Crystal; System; Theory; Remark; Result
CoCp2 adsorbed on α-cristobalite SiO2(101) with 4.9 Si-CH3 per nm²; coverage 0.61 per nm², intact; ωB97M-V//r2SCAN+rVV10; not checked against measurements; adsorption energy (negative if bound) -0.62 eV
SiH3Cl/Mo(321); -; optB88-vdW//rev-vdW-DF2; "the same calculation in rev-vdW-DF2 missed its lab check; some starts fell apart, so it may be short-lived"; "adsorption energy (negative if bound) -2.14 eV; formation energy (against SiH4(g), HCl(g) and H2(g)) -2.92 eV"
octafluorocyclobutane adsorbed on bare NiAl(110); coverage 1.08 per nm², intact; rev-vdW-DF2; the same calculation in r2SCAN+rVV10 missed its lab check; adsorption energy (negative if bound) -0.26 eV
Br/Si(100)-p(2×2) (bare surface, buckled dimers); areal density of adsorbates: 0.85 nm⁻²; rev-vdW-DF2//r2SCAN+rVV10; the same calculation in r2SCAN+rVV10 missed its lab check; "adsorption energy (negative if bound) -3.31 eV; adsorption energy (against half a free Br2 molecule) -2.07 eV"
CF4 on the 0.25 ML fcc-O (2×2) precovered Ir(111) surface; molecular adsorption, coverage 0.98 nm⁻²; rev-vdW-DF2; not checked against measurements; adsorption energy (negative if bound) -0.19 eV
HNMe2 adsorbed on fluorinated monoclinic HfO2(-111), with 18.3 F per nm²; molecular adsorption, coverage 0.76 nm⁻²; r2SCAN+rVV10; "not checked against measurements; the surface is metastable, as it has a lower form; a bond of the surface opens"; adsorption energy (negative if bound) -1.43 eV
Ga(NEt2)3 adsorbed on hydroxylated α-Al2O3(0001), with 15.3 bridging OH per nm²; coverage 0.73 per nm², intact; rev-vdW-DF2//r2SCAN+rVV10; "not checked against measurements; counts from the monomer, though the vapour can be largely dimers; a bond of the surface opens"; adsorption energy (negative if bound) -1.08 eV
NH3 on clean Ru(0001); molecular adsorption, coverage 0.99 nm⁻²; RPA@PBEsol//r2SCAN+rVV10; this method missed its lab check; adsorption energy (negative if bound) -1.08 eV
C2H6 adsorbed on bare rutile TiO2(110); coverage 0.87 per nm², intact; ωB97M-V//r2SCAN+rVV10; depends on the slab's thickness; adsorption energy (negative if bound) -0.48 eV
NH3/β-Si3N4(0001) with 6.0 OH and 6.0 NH per nm²; molecular adsorption, coverage 0.67 nm⁻²; RPBE-D3//r2SCAN+rVV10; "not checked against measurements; the surface is metastable, as it has a lower form"; adsorption energy (negative if bound) -0.62 eV
TiCl4/wurtzite ZnO(10-10) adsorption system, fluorinated surface with 11.9 fluorine atoms/nm²; molecular adsorption, coverage 0.75 nm⁻²; RPA@PBEsol//r2SCAN+rVV10; "not checked against measurements; partly dissociated, with a bond stretched by over 18%; the surface is metastable, as it has a lower form; at best metastable, as a reacted form is lower in r2SCAN+rVV10; a bond of the surface opens"; adsorption energy (negative if bound) -1.18 eV
HfCl4 adsorbed on hydroxylated bixbyite Y2O3(111), with 3.1 bridging OH per nm²; coverage 0.52 per nm², intact; ωB97M-V//r2SCAN+rVV10; "not checked against measurements; at best metastable, as a reacted form is lower in r2SCAN+rVV10; a bond of the surface opens"; adsorption energy (negative if bound) -3.76 eV
CO2/Rh(211); -; rev-vdW-DF2; this method missed its lab check; "adsorption energy (negative if bound) -0.69 eV; formation energy (against H2O(g), CH4(g) and H2(g)) 1.29 eV"